Simulation summary

BaCuS₃Sc (space group Cmcm)
functional: r²SCAN
dE_g/dT due to thermal expansion at room temperature: 0.01 meV/K
ΔEg from zero-point lattice expansion: 4 meV
thermal expansion (TE) correction to the static-lattice bandgap at room temperature: 6 meV